Calculated properties

compound  space group  system  theory  result
Co₇Sn  Fm-3m, No. 225  uniaxial strain ∥ [110]: +2.4%, transverse dimensions constant  GGA-PBEsol  mean nearest-neighbour (NN) spacing 2.529 Å; minimum first-shell distance around Co 2.529 Å; maximum first-shell bond length around cobalt 2.590 Å
Nb₁₅In  Pm-3m, No. 221  +3% shear, axes [001] and [110]  r²SCAN  mean nearest-neighbour (NN) spacing 2.807 Å; minimum first-shell distance around In 2.925 Å; maximum first-shell bond length around indium 3.314 Å
Y₃Zn₂Ga  P-3m1, No. 164  +2.4% (0001) biaxial strain, out-of-plane dimension fixed  r²SCAN  mean nearest-neighbour (NN) spacing 3.040 Å; minimum first-shell distance around Y 3.014 Å; maximum first-shell bond length around yttrium 3.630 Å
Ta₄B₃P  R-3m, No. 166  with the lattice vectors of Ta₄C₃P  r²SCAN  mean nearest-neighbour (NN) spacing 2.264 Å; mean distance d_avg of the 6 nearest atoms from the B site 2.246 Å
Ti2NbHfSi4  Pmmm  on the lattice of Ti2NbVSi4  r²SCAN  mean nearest-neighbour (NN) spacing 2.551 Å; mean distance d_avg of the 12 nearest atoms from the Hf site 2.765 Å
SnH₂F₂  C2/c, No. 15  under 2 GPa  r2SCAN+D3(BJ)  mean nearest-neighbour (NN) spacing 1.914 Å; minimum first-shell distance around F 2.295 Å; maximum first-shell bond length around fluorine 2.295 Å
Ti3Ni2Zn  P4/mmm  +0.75% shear strain between [001] and [110]  r²SCAN  mean nearest-neighbour (NN) spacing 2.597 Å; minimum first-shell distance around Ni 2.573 Å; maximum first-shell bond length around nickel 3.114 Å
W4NbMo5  P4/mmm  on the lattice of Ta4NbMo5  r²SCAN  mean nearest-neighbour (NN) spacing 2.777 Å; mean distance d_avg of the 8 nearest atoms from the W site 2.779 Å